{"formula": "Ta2Ge", "sg": "I4/mcm, No. 140", "xc": "PET-OMAD-S (machine-learned potential)", "elastic constant C44 [GPa]": 108.0, "Poisson's ratio (Hill average)": 0.298, "longitudinal speed of sound in a polycrystal [km/s]": 4.675, "transverse speed of sound in a polycrystal [km/s]": 2.510, "elastic Debye temperature [K]": 327.7}
{"formula": "Ti2PdAgAl2", "sg": "P-6m2", "xc": "PET-OMAD-S (machine-learned potential)", "elastic constant C44 [GPa]": 34.47, "Poisson's ratio (Hill average)": 0.329, "longitudinal speed of sound in a polycrystal [km/s]": 5.480, "transverse speed of sound in a polycrystal [km/s]": 2.765, "elastic Debye temperature [K]": 370.4}
{"formula": "TiNb2Pt", "sg": "P42/mmc, No. 131", "xc": "PET-OMat-S (machine-learned potential)", "elastic constant C44 [GPa]": 61.26, "Poisson's ratio (Hill average)": 0.311, "longitudinal speed of sound in a polycrystal [km/s]": 5.240, "transverse speed of sound in a polycrystal [km/s]": 2.747, "elastic Debye temperature [K]": 355.0}
{"formula": "NbTa2W3", "sg": "P-3m1, No. 164", "xc": "PET-OMat-S (machine-learned potential)", "elastic constant C44 [GPa]": 71.64, "Poisson's ratio (Hill average)": 0.368, "longitudinal speed of sound in a polycrystal [km/s]": 4.466, "transverse speed of sound in a polycrystal [km/s]": 2.038, "elastic Debye temperature [K]": 265.7}
{"formula": "LaAsO3", "sg": "R3m, No. 160", "xc": "SevenNet-0+D3(BJ) (machine-learned potential)", "elastic constant C44 [GPa]": 13.28, "Poisson's ratio (Hill average)": 0.384, "longitudinal speed of sound in a polycrystal [km/s]": 3.826, "transverse speed of sound in a polycrystal [km/s]": 1.663, "elastic Debye temperature [K]": 204.4}
{"formula": "Ga2SiS", "sg": "I-42d, No. 122", "xc": "PBEsol", "elastic constant C44 [GPa]": 47.13, "highest zone-centre vibration of the computed cell [cm⁻¹]": 402.1, "Poisson's ratio (Hill average)": 0.266, "longitudinal speed of sound in a polycrystal [km/s]": 5.466, "transverse speed of sound in a polycrystal [km/s]": 3.086, "elastic Debye temperature [K]": 368.6}
{"formula": "In6PAs5", "sg": "P-4m2", "xc": "PET-MAD-S 1.6 (machine-learned potential)", "elastic constant C44 [GPa]": 33.84, "Poisson's ratio (Hill average)": 0.311, "Vickers hardness (empirical estimate) [GPa]": 3.711, "longitudinal speed of sound in a polycrystal [km/s]": 4.069, "transverse speed of sound in a polycrystal [km/s]": 2.130, "elastic Debye temperature [K]": 233.7}
{"formula": "MoPt2Cu", "sg": "P4/mmm", "xc": "EAM (force field)", "elastic constant C44 [GPa]": 74.36, "Poisson's ratio (Hill average)": 0.388, "longitudinal speed of sound in a polycrystal [km/s]": 4.024, "transverse speed of sound in a polycrystal [km/s]": 1.723, "elastic Debye temperature [K]": 238.7}
{"formula": "Na2YAgBr6", "sg": "R3, No. 146", "xc": "HSE06", "elastic constant C44 [GPa]": 3.39, "highest zone-centre vibration of the computed cell [cm⁻¹]": 202.0, "Poisson's ratio (Hill average)": 0.318, "longitudinal speed of sound in a polycrystal [km/s]": 2.232, "transverse speed of sound in a polycrystal [km/s]": 1.153, "elastic Debye temperature [K]": 120.4}
{"formula": "In2BiAs", "sg": "I-42d, No. 122", "xc": "PET-OMAD-S (machine-learned potential)", "elastic constant C44 [GPa]": 25.06, "Poisson's ratio (Hill average)": 0.311, "longitudinal speed of sound in a polycrystal [km/s]": 3.169, "transverse speed of sound in a polycrystal [km/s]": 1.660, "elastic Debye temperature [K]": 172.9}
{"formula": "ordered Rb1.5K0.5S", "sg": "P-4m2, No. 115", "xc": "PET-MAD-S 1.6 (machine-learned potential)", "elastic constant C44 [GPa]": 6.54, "Poisson's ratio (Hill average)": 0.309, "longitudinal speed of sound in a polycrystal [km/s]": 3.310, "transverse speed of sound in a polycrystal [km/s]": 1.742, "elastic Debye temperature [K]": 173.0}
{"formula": "CaAgIn", "sg": "I4/mmm, No. 139", "xc": "PET-OMat-S (machine-learned potential)", "elastic constant C44 [GPa]": 14.86, "Poisson's ratio (Hill average)": 0.297, "longitudinal speed of sound in a polycrystal [km/s]": 3.523, "transverse speed of sound in a polycrystal [km/s]": 1.892, "elastic Debye temperature [K]": 209.8}
{"formula": "Ca4AsSbO", "sg": "I4mm", "xc": "PET-OMat-S+D3(BJ) (machine-learned potential)", "elastic constant C44 [GPa]": 35.64, "Poisson's ratio (Hill average)": 0.213, "longitudinal speed of sound in a polycrystal [km/s]": 5.323, "transverse speed of sound in a polycrystal [km/s]": 3.214, "elastic Debye temperature [K]": 368.4}
{"formula": "VGeAs", "sg": "I4mm, No. 107", "xc": "PET-OMat-S (machine-learned potential)", "elastic constant C44 [GPa]": 101.2, "Poisson's ratio (Hill average)": 0.178, "longitudinal speed of sound in a polycrystal [km/s]": 5.882, "transverse speed of sound in a polycrystal [km/s]": 3.682, "elastic Debye temperature [K]": 489.1}
{"formula": "Cu2HfP2", "sg": "P-3m1, No. 164", "xc": "PET-OMAD-S (machine-learned potential)", "elastic constant C44 [GPa]": 27.31, "Poisson's ratio (Hill average)": 0.352, "longitudinal speed of sound in a polycrystal [km/s]": 4.925, "transverse speed of sound in a polycrystal [km/s]": 2.353, "elastic Debye temperature [K]": 320.4}
{"formula": "ordered Mg0.25Cd0.75S0.25Te0.75", "sg": "R3m, No. 160", "xc": "PET-OMat-S (machine-learned potential)", "elastic constant C44 [GPa]": 11.52, "Poisson's ratio (Hill average)": 0.338, "longitudinal speed of sound in a polycrystal [km/s]": 3.372, "transverse speed of sound in a polycrystal [km/s]": 1.667, "elastic Debye temperature [K]": 173.3}
{"formula": "YHfZr", "sg": "P3m1, No. 156", "xc": "SevenNet-l3i5 (machine-learned potential)", "elastic constant C44 [GPa]": 11.23, "Poisson's ratio (Hill average)": 0.387, "longitudinal speed of sound in a polycrystal [km/s]": 3.609, "transverse speed of sound in a polycrystal [km/s]": 1.552, "elastic Debye temperature [K]": 176.2}
{"formula": "ordered W0.125Mo0.875", "sg": "I4/mmm, No. 139", "xc": "PET-OMat-S (machine-learned potential)", "elastic constant C44 [GPa]": 99.65, "Poisson's ratio (Hill average)": 0.302, "longitudinal speed of sound in a polycrystal [km/s]": 6.027, "transverse speed of sound in a polycrystal [km/s]": 3.210, "elastic Debye temperature [K]": 425.2}
{"formula": "ordered Mg0.125Cd0.5Hg0.375Te", "sg": "P3m1, No. 156", "xc": "PBEsol", "elastic constant C44 [GPa]": 10.78, "Poisson's ratio (Hill average)": 0.355, "longitudinal speed of sound in a polycrystal [km/s]": 3.014, "transverse speed of sound in a polycrystal [km/s]": 1.430, "elastic Debye temperature [K]": 147.5}
{"formula": "ordered Sr2PBr0.5I0.5", "sg": "R-3m, No. 166", "xc": "PET-OMat-S (machine-learned potential)", "elastic constant C44 [GPa]": 14.75, "Poisson's ratio (Hill average)": 0.248, "longitudinal speed of sound in a polycrystal [km/s]": 3.673, "transverse speed of sound in a polycrystal [km/s]": 2.126, "elastic Debye temperature [K]": 217.2}
{"formula": "SrSn2", "sg": "P-3m1, No. 164", "xc": "PET-MAD-S 1.6 (machine-learned potential)", "elastic constant C44 [GPa]": 26.86, "Poisson's ratio (Hill average)": 0.277, "longitudinal speed of sound in a polycrystal [km/s]": 3.448, "transverse speed of sound in a polycrystal [km/s]": 1.915, "elastic Debye temperature [K]": 198.5}
{"formula": "AuZn2AlTe4", "sg": "I-42m, No. 121", "xc": "PET-OMat-S (machine-learned potential)", "elastic constant C44 [GPa]": 26.44, "Poisson's ratio (Hill average)": 0.310, "longitudinal speed of sound in a polycrystal [km/s]": 3.437, "transverse speed of sound in a polycrystal [km/s]": 1.802, "elastic Debye temperature [K]": 192.7}
{"formula": "WNi3Cu2", "sg": "P4/mmm, No. 123", "xc": "PET-OMat-S (machine-learned potential)", "elastic constant C44 [GPa]": 127.4, "Poisson's ratio (Hill average)": 0.323, "longitudinal speed of sound in a polycrystal [km/s]": 5.079, "transverse speed of sound in a polycrystal [km/s]": 2.599, "elastic Debye temperature [K]": 378.7}
{"formula": "MgScAgNi", "sg": "F-43m, No. 216", "xc": "HSE06", "elastic constant C44 [GPa]": 36.17, "Poisson's ratio (Hill average)": 0.345, "longitudinal speed of sound in a polycrystal [km/s]": 4.713, "transverse speed of sound in a polycrystal [km/s]": 2.295, "elastic Debye temperature [K]": 298.2}